DFT results

| formula | symmetry | case | theory | result |
|---|---|---|---|---|
| In₂Te | Cmcm, No. 63 | +2% biaxial strain in the (100) plane | r2SCAN | density of states within about 0.2 eV of the Fermi level 0.343 states/eV per atom; energy relative to the unstrained cell 4.044 meV/atom; mean in-plane stress, positive in tension 1.014 GPa |
| PtCo₃Mo₂ | P-6m2, No. 187 | - | HSE12 | density of states within about 0.2 eV of the Fermi level 0.492 states/eV per atom; spin polarisation near the Fermi level -18.73 %; largest spin moment on one atom 2.377 μB |